Computed values

Formula, Case, Theory, Remark, Result
the aqueous cleavage of the Si-N bond of Si(NH2)3-NH2 (a cluster model of silicon nitride) by water, "2 further explicit waters, in pure water, associative path", DLPNO-CCSD(T)/CBS//B3LYP-D4 plus ωB97M-V/SMD solvation, this method missed its lab check; ωB97M-V's Si-N barriers are far below those from measured etch rates, "effective activation Gibbs energy at 25 °C (maximum rise above the lowest preceding minimum, reactants included) 89.5 kJ/mol; log10 of the per-bond transition state theory rate in s⁻¹ at 25 °C in pure H2O -2.9"
"the aqueous cleavage of the Si-C bond of SiF3-CH2F (a cluster model of a low-k film, as made or after a plasma) by F⁻", "3 further explicit waters, etchant at 1 mol/L, associative path", DLPNO-CCSD(T)/CBS//B3LYP-D4 plus ωB97M-V/SMD solvation, this method missed its lab check, "effective activation Gibbs energy at 25 °C (maximum rise above the lowest preceding minimum, reactants included) 129.1 kJ/mol; log10 of the Eyring rate constant per bond (s⁻¹) at 25 °C and 1 M etchant -9.8"
"Si-Si bond rupture of Si(OH)2-Si under attack by water (with help from NH3) in aqueous solution, on an edge of a ten-atom cage of silicon with H caps, as on a (100) face (cluster model)", "3 further explicit waters, etchant at 1 mol/L, associative path", ωB97M-V/SMD//B3LYP-D4, this method missed its lab check, "effective activation Gibbs energy at 25 °C (maximum rise above the lowest preceding minimum, reactants included) 46.8 kJ/mol; log10 of the Eyring rate constant per bond (s⁻¹) at 25 °C and 1 M etchant 4.6; decimal logarithm of the second-order Eyring rate coefficient per bond in dm³ mol⁻¹ s⁻¹ at 25 °C and infinite dilution 4.6"
"Si(OSiH3)2(SiH3)-H + H2O (aq, H3PO4-assisted), Si-H bond cleavage (native oxide of Si cluster)", "3 further explicit waters, etchant at 1 mol/L, an alternative to the lowest path found, associative path", LC-ωPBE-D3(BJ)/SMD//B3LYP-D4, this method missed its lab check, "effective activation Gibbs energy at 25 °C (maximum rise above the lowest preceding minimum, reactants included) 103.6 kJ/mol"
the aqueous cleavage of the Si-N bond of Si(NH2)2F-NHSiH3 (a cluster model of silicon nitride) by OH⁻, "6 further explicit waters, etchant at 1 mol/L, associative path", ωB97M-V/SMD//B3LYP-D4, this method missed its lab check; ωB97M-V's Si-N barriers are far below those from measured etch rates, "effective activation Gibbs energy at 25 °C (maximum rise above the lowest preceding minimum, reactants included) 44.9 kJ/mol; log10 of the Eyring rate constant per bond (s⁻¹) at 25 °C and 1 M etchant 4.9; decimal logarithm of the second-order Eyring rate coefficient per bond in dm³ mol⁻¹ s⁻¹ at 25 °C and infinite dilution 4.9"
the aqueous cleavage of the Si-N bond of Si(NH2)3-NH2 (a cluster model of silicon nitride) by H3PO4, "1 further explicit water, etchant at 1 mol/L, associative path", DLPNO-CCSD(T)/CBS//B3LYP-D4 plus ωB97M-V/SMD solvation, this method missed its lab check; ωB97M-V's Si-N barriers are far below those from measured etch rates, "effective activation Gibbs energy at 25 °C (maximum rise above the lowest preceding minimum, reactants included) 41.1 kJ/mol; log10 of the Eyring rate constant per bond (s⁻¹) at 25 °C and 1 M etchant 5.6"
"the aqueous oxidation of the Si-Si bond of SiH(OH)-Si on an edge of a ten-atom cage cut from silicon and capped with H, as on a (100) face (a cluster model of silicon) by H2SO5", "3 further explicit waters, etchant at 1 mol/L, its parts already together, an alternative to the lowest path found, one-step oxidation", ωB97M-V/C-PCM//B3LYP-D4, this method missed its lab check, "effective activation Gibbs energy at 25 °C (maximum rise above the lowest preceding minimum, reactants included) 111.0 kJ/mol"
Hf-O bond cleavage of the Hf silicate cluster model Hf(OSiH3)2(OH)-OSiH3 by acid hydrolysis with H3O⁺ in water, "3 further explicit waters, etchant at 1 mol/L, hydrolysis", PBE0-D3(BJ)/SMD//B3LYP-D4, "this method missed its lab check; the metal has fewer neighbors than in many solids, so may react far more easily than its film; the metal may hold too few waters; ωB97M-V's barriers on metals are below measured ones; forms with a further bridge, which can be much lower, were left out", "effective activation Gibbs energy at 25 °C (maximum rise above the lowest preceding minimum, reactants included) 64.6 kJ/mol; log10 of the Eyring rate constant per bond (s⁻¹) at 25 °C and 1 M etchant 1.5"
indium–oxygen bond rupture by the combined action of HF and H3O⁺ in water for the In(OH)2(H2O)–OSi(OH)3 cluster representing indium silicate, "3 further explicit waters, etchant at 1 mol/L, its parts already together, a path on which the metal first binds the new group", ωB97M-V/C-PCM//B3LYP-D4, "this method missed its lab check; the metal has fewer neighbors than in many solids, so may react far more easily than its film; the metal may hold too few waters; ωB97M-V's barriers on metals are below measured ones; forms with a further bridge, which can be much lower, were left out", "effective activation Gibbs energy at 25 °C (maximum rise above the lowest preceding minimum, reactants included) 35.9 kJ/mol; base-10 logarithm of the per-bond Eyring rate in s⁻¹ at 25 °C and a pre-associated etchant concentration of 1 mol L⁻¹ 6.5"
aqueous cleavage of the Si-N bond of SiCl(OH)2-NHSiH3 (a cluster model of nitride with leftover Cl) by HF with H3PO4, "3 further explicit waters, etchant at 1 mol/L, its parts already together, an alternative to the lowest path found, associative path", LC-ωPBE-D3(BJ)/SMD//B3LYP-D4, this method missed its lab check; ωB97M-V's Si-N barriers are far below those from measured etch rates, "effective activation Gibbs energy at 25 °C (maximum rise above the lowest preceding minimum, reactants included) 50.5 kJ/mol"
water attack on cluster-modeled SiO2 (Si(OH)2F-OSiH3) with Si-O bond rupture in aqueous solution, "4 further explicit waters, in pure water, associative path", r2SCAN-D4/SMD//B3LYP-D4, this method missed its lab check, "effective activation Gibbs energy at 25 °C (maximum rise above the lowest preceding minimum, reactants included) 49.1 kJ/mol; log10 of the per-bond transition state theory rate in s⁻¹ at 25 °C in pure H2O 4.2"
aqueous Si-Si bond oxidation reaction Si(SiH3)(OH)2-SiH3 + Cl2 (cluster model of silicon), "3 further explicit waters, etchant at 1 mol/L, one-step oxidation", ωB97M-V/SMD//B3LYP-D4, this method missed its lab check, "effective activation Gibbs energy at 25 °C (maximum rise above the lowest preceding minimum, reactants included) 68.9 kJ/mol; log10 of the Eyring rate constant per bond (s⁻¹) at 25 °C and 1 M etchant 0.7; decimal logarithm of the second-order Eyring rate coefficient per bond in dm³ mol⁻¹ s⁻¹ at 25 °C and infinite dilution 0.7"